Crystal & Space group & Case & Method & Remark & Result \\
\hline
the reaction C2H2* + O* → CHC* + OH* on Ir(211) & - & - & harmonic transition-state theory on r2SCAN+rVV10//rev-vdW-DF2 & the same calculation in rev-vdW-DF2 missed its lab check on barriers & log10 of the forward rate constant in s⁻¹ (200 °C, per site at unit coverages) -7.6; log10 of the forward rate constant in s⁻¹ (300 °C, per site at unit coverages) -3.9; log10 of the forward rate constant in s⁻¹ (400 °C, per site at unit coverages) -1.3; log10 of the backward rate constant in s⁻¹ (300 °C, per site at unit coverages) -5.4 \\
OH-terminated m-HfO$_2$($\bar{1}$11) (terminal OH: 2.3 nm⁻², bridging OH: 2.3 nm⁻²) & - & C atom (bonded to 3 H and C) of intact adsorbed EtCOOH, 0.76 nm⁻² coverage & r2SCAN ΔSCF on r2SCAN+rVV10 geometries & not checked against measurements; at best metastable, as a reacted form is lower & core-level C 1s binding-energy shift (relative to C bonded to 3 H and C in gaseous EtCOOH) -0.56 eV; initial-state part of the C 1s shift (relative to C bonded to 3 H and C in gaseous EtCOOH) 0.64 eV; final-state (screening) part of the C 1s shift (relative to C bonded to 3 H and C in gaseous EtCOOH) -1.20 eV \\
clean molybdenum (110) surface & - & MoO2Cl2 adsorbed on a full inhibitor layer of benzotriazole (bound by benzotriazole → C6H5N3*; 2.0 per nm²), 1.54 nm² periodic slab, gas held at 10 Pa & transition-state theory on r2SCAN+rVV10 & not checked against measurements; with estimated vibrations & log10 of the equilibrium fractional coverage by the intact molecule, ignoring reactions (400 °C) 0.0 \\
one K atom on free-standing monolayer 1H-MoSe2 with two Se vacancies, one in each face and as close as they can be & - & at the transition state for passing through & r2SCAN+rVV10 & the highest hop lies on one face, not in the crossing & distance from the sheet's mid-plane 2.34 Å; Bader charge of K 0.85 e; Hirshfeld moment of K 0.06 μB; net spin moment 3 μB; shortest K-Se distance 3.45 Å; shortest K-Mo distance 3.67 Å \\
N dangling bond (backed by two Si) with added F near the interface of nitrided SiO2 on Si(001) & - & z = 2.0 Å into amorphous SiO$_2$, with z = 0 at interface 2 & HSE & one site in one model; shallow levels aren't counted; a lower structure may be missing & stable charge across the gap of Si 0.00 e \\
zinc-blende ZnSe & F-43m & interstitial Si, with the pure elements as reservoirs & HSE & a lower state may be missing; not checked against measurements & formation energy with Fermi level in mid gap 3.89 eV; most stable charge with Fermi level in mid gap 2 e; formation energy with Fermi level at valence band top (charge +2) 1.47 eV; formation energy with Fermi level at valence band top (charge +1) 3.00 eV; formation energy with Fermi level at valence band top (charge 0) 4.56 eV \\
aqueous cleavage of the Sn-O bond of Sn(OH)3-OSn(OH)2CH3 (a cluster model of a tin-oxo resist) by HF with H3O⁺ & - & 3 additional explicit water molecules, 1 M preassociated etchant, incoming ligand binds to the metal first & r2SCAN-D4/SMD//B3LYP-D4 & this method missed its lab check; includes the metal's uptake of water; the metal may hold too few waters; forms with a further bridge, which can be much lower, were left out & Gibbs energy of the product complex relative to the separated reactants (25 °C) -81.5 kJ/mol \\
amorphous In-Ga-Zn oxide (In:Ga:Zn = 1:2:1) & - & In atom (neighbours O at 2.03, 2.06, 2.08 and 2.12 Å; nearest metal Zn at 3.11 Å; 2.55 Å from the defect) at an O vacancy (charge +1; the missing O was bonded to 1 In, 1 Ga and 1 Zn; nearest metals Ga at 1.9 Å, Zn at 2.3 Å, In at 2.5 Å, Ga at 3.2 Å and Zn at 3.2 Å) & HSE06 on r2SCAN geometries & not checked against measurements; a learned potential made the glass; this method's Ga and In couplings were 30 to 70% too small in two measured radicals; the isotropic part lacks core polarization; this form is never the stable one in HSE06 & isotropic ¹¹⁵In hyperfine coupling 241 MHz; principal ¹¹⁵In hyperfine value (smallest in size) 235 MHz; principal ¹¹⁵In hyperfine value (middle in size) 235 MHz; principal ¹¹⁵In hyperfine value (largest in size) 252 MHz \\
antimony-doped zinc blende GaN, 25 at.% on the cation sublattice & - & fully relaxed Ga$_{36}$Sb$_{12}$N$_{48}$ supercell, one special quasi-random structure & DFT-LDA & not checked against measurements & energy relative to the wurtzite phase 31.9 meV per formula unit \\
silicon carbide & F$\bar{4}$3m & C primary knock-on atom (PKA), struck atom bonded to 4 Si, 184 atoms per cell, 0 K, momentum transfer along [0.32 -0.48 1], 26° off the direction to a bonded atom, Si lying 1.7 Å downrange at a lateral offset of 0.8 Å & r2SCAN molecular dynamics & not checked against measurements & threshold displacement energy (for any lasting damage) 37.4 eV; threshold displacement energy (for a Frenkel pair, not necessarily of the struck atom) 37.4 eV \\
amorphous In-Zn oxide (In:Zn = 1:3) & - & Zn atom (neighbours O at 2.01, 2.13, 2.15, 2.26 and 2.34 Å; H at 1.71 Å; nearest metal Zn at 2.82 Å; 1.71 Å from the defect) at interstitial H (charge -1; as H on metal; nearest metals Zn at 1.7 Å, Zn at 1.7 Å, In at 2.6 Å, Zn at 2.8 Å and Zn at 3.0 Å) & HSE06 ΔSCF on r2SCAN geometries & not checked against measurements; a learned potential made the glass; usually not the lowest form at this charge; includes a lasting rearrangement of the glass; without the cell's charged background, about 0.2 eV higher per unit of positive charge & core-level Zn 2p binding-energy shift (relative to its element's mean in the defect-free film) -0.27 eV \\
an adlayer of Cp on Al/Ni-terminated NiAl(110) & - & 1.64 nm² cell & RPBE//rev-vdW-DF2 & not checked against measurements & mean formation energy per adsorbate (0.6 per nm², against CH4(g) and H2(g)) 7.12 eV; mean formation energy per adsorbate (1.2 per nm², against CH4(g) and H2(g)) 7.20 eV; mean formation energy per adsorbate (1.8 per nm², against CH4(g) and H2(g)) 7.21 eV; mean formation energy per adsorbate (2.4 per nm², against CH4(g) and H2(g)) 7.23 eV; mean formation energy per adsorbate (3.0 per nm², against CH4(g) and H2(g)) 7.37 eV; mean formation energy per adsorbate (4.3 per nm², against CH4(g) and H2(g)) 7.57 eV \\
copper & Fm$\bar{3}$m & brittle cleavage along a (111) sheet of Ga solutes occupying Cu lattice sites, Ga coverage 4.52 atoms nm⁻² or 1 per 4 primitive 1×1 cells, no net cell charge, cleavage through a 2.06 Å interlayer gap & r2SCAN+rVV10 on r2SCAN geometries & not checked against measurements & change in the rigid work of separation per Ga atom (from the pure crystal's) -0.53 eV; peak traction (in rigid separation, estimated at r2SCAN's peak opening) 21.9 GPa; relative change in the peak traction (from the pure crystal's, estimated at r2SCAN's peak opening) -8.8 % \\
the Σ9 (114)[1-10] symmetric tilt grain boundary in bcc V & - & - & PBEsol + Landauer transport & the same calculation in r2SCAN missed its lab check; its magnetic state is unsure & specific resistance 0.596 fΩ m²; mean electron reflection probability 56.9 %; Landauer conductance per area 0.9533 ×10¹⁵ S/m² \\
gas-phase dissociative ionization e⁻ + AcOEt → CH3CHOC(O)CH3 + H⁺ + 2 e⁻ & - & parent molecule: ethyl acetate & CCSD(T)//ωB97X-D3(BJ) & - & thermochemical threshold energy at 0 K 17.75 eV \\
Hf$_{0.5}$Zr$_{0.5}$O$_2$:Pb (3.12 cat%) in the monoclinic P21/c phase with compensating V_O on 1.56% of sites & - & fully relaxed Zr$_{16}$Hf$_{15}$PbO$_{63}$ supercell, one special quasi-random structure & HSE & not checked against measurements & calculated band gap (counting any defect levels) 4.08 eV \\